Sn2SiGe5C2 (Cm) by PBEsol => E_f 0.47 eV atom⁻¹